First-principles data

- CdZn₂S₃ (Cm, monoclinic), point defect V(Cd)× (site 1 of 2), 36-atom supercell, referenced to the pure elements: r2SCAN+D3(BJ) formation energy 4.16 eV
- NbPd, (101) film, about 9 Å thick ({111} on the underlying cubic axes), with Ta for the outermost Nb: PBEsol calculated band gap 0.00 eV
- Cd₂HgO₃(112̄0) surface (R3̄m, rhombohedral), 3.4 Å thick layer: HSE06 ionization potential 6.26 eV
- Ba2ZrTaO6 (Fm-3m): PBEsol formation energy -3.23 eV/atom
- HgGa₂Te₂Se₂ (P1, triclinic): HSE06 formation energy -0.50 eV/atom
- Bi₂Ge₃O₉ (P6₃/m, hexagonal): MACE-MPA-0 (machine-learned potential) formation energy -1.70 eV/atom
- WMo2ReS8 (Cm), sheet, 2 layers: rev-vdW-DF2 cleavage energy 0.42 J/m2
- Ti₄NbGe₃(100) surface (I4/mcm, tetragonal), 10.0 Å thick layer: PBEsol work function 4.19 eV
- Ca₂Pd₆Sn(0001) surface (P3̄m1, trigonal), 17.9 Å thick layer: PET-MAD-S 1.6 (machine-learned potential) surface energy 1.07 J/m2
- ordered In₀.₆Al₀.₄P (Cm, monoclinic): r²SCAN formation energy -0.52 eV/atom
- Pd₃Ni₇(110) surface (C2/m, monoclinic), 10.4 Å thick layer: HSE03 calculated band gap 0.00 eV
- ordered Hf₁.₅Zr₀.₅BiAs(112̄0) surface (P3m1, trigonal), 3.9 Å thick layer: PBEsol work function 4.49 eV
- Y4CNSe2 (P2/m), neutral Y interstitial, 32-atom cell, from the pure elements: PET-MAD-S 1.6 (machine-learned potential) formation energy 6.53 eV
- In2Al2SSe3 (Pm): PBEsol+D3(BJ) hole mass (harmonic mean over directions) 0.292 m_e
- Sr₂AsCl (R3̄m, rhombohedral), point defect As(Cl)×, 28 atoms/cell: r²SCAN (remark: doubtful: the moment doesn't fit the electron count, so bands are partly filled on this k-mesh) net spin moment of the cell 1.857 μB, largest spin moment on one atom 0.503 μB
- BaSr₂Si₃O₉ (R3m, rhombohedral): r²SCAN electron effective mass 0.44 m_e
- K₂MnI₅(100) surface (I4mm, tetragonal), 8.3 Å thick layer: vdW-DF (remark: doubtful: it includes the strain energy of another functional's geometry) surface energy 0.15 J/m2
- CdHg₂Zn₃Te₆ (Pm, monoclinic), point defect Cd(Te)× (site 1 of 6), 24 atoms/cell: r²SCAN mean outward shift of the defect site's first shell of neighbours -0.073 Å, largest shift of a host atom 1.571 Å
- molybdenum diarsenide (MoAs₂) (C2/m, monoclinic), point defect Ca(Mo), Ca doping level: 8.33%: HSE06 density of states within about 0.4 eV of the Fermi level 0.221 states/eV per atom
- Zn₃S₂Te (P6₃mc, hexagonal), point defect Sb(Te), 1-in-6 replacement: HSE06 calculated gap between filled and empty levels 0.000 eV
- lanthanum(II) bromide (LaBr₂) (R3m, rhombohedral), 2D sheet, 4 ML: vdW-DF-C09 work function 4.18 eV
- BaCu2GaS4 (I-42m), neutral C interstitial, 32-atom cell, from the pure elements: r2SCAN+SOC (remark: doubtful: it includes the strain energy of another functional's geometry) formation energy 2.77 eV
- cubic antiperovskite Ca₃GeO, point defect Cl(Ge), 1-in-8 replacement: PBEsol (remark: doubtful: it includes the strain energy of another functional's geometry) substitution energy 0.68 eV
- Mo5Si3 (C2/c), Hf substituting for Mo (15-fold site), 1 in 20: r²SCAN lattice constant a 10.85 Å, lattice constant b 9.677 Å, lattice constant c 4.920 Å, mean distance from the doped site to its 15 nearest neighbours 2.911 Å, change in volume per atom 1.172 %